First-principles data

Task: estimate the phonons alone in PBEsol, at 300 K result for NiAgSn<sub>2</sub> (P-3m1, no. 164).
Answer: electron λ<sub>mfp</sub>(300 K) 12.9 nm

Q: What does HSE06 give for Cs<sub>3</sub>PdH<sub>4</sub>F (P4/mmm, no. 123)?
A: The calculated direct band gap is 3.21 eV.